Q: What does DD-RSH-CAM give for selenium incorporated on the sulfur sublattice (Se_S) in cubic CdS [#216]?
A: The d_NN(Se–S) at q = +2 is 2.25 Å and the selenium displacement from the lattice site in the +2 charge state is 0.93 Å.